Computed values

Compound & Symmetry & System & Functional & Electron affinity [eV] \\
\hline
O$_{3}$VZn & Cmcm, orthorhombic & (010) facet, film thickness 20.3 Å & BEEF-vdW & 4.83 \\
F$_{2}$O$_{3}$Sr$_{2}$Ti & P4/nmm, tetragonal & (100) facet, film thickness 5.6 Å & DFT (PBEsol) & 2.69 \\
ordered Rb$_{0.5}$K$_{0.5}$C & Pnma, orthorhombic & (010) facet, film thickness 8.6 Å & SCAN+rVV10 & 0.57 \\
ordered CdS$_{0.4}$Se$_{0.6}$ & C2, monoclinic & (100) facet, film thickness 14.2 Å & DFT (PBEsol) & 4.98 \\
AsIn$_{6}$P$_{5}$ & C2, monoclinic & (100) facet, film thickness 12.5 Å & r2SCAN meta-GGA & 4.05 \\
RbMgSb & P4/nmm & (100) surface, 12.1 Å film & DFT (PBEsol) & 2.71 \\
PbCN2 & Pnma & sheet, 2 layers & DFT-LDA & 2.84 \\
manganese disulphide & - & isolated sheet & TM & 5.59 \\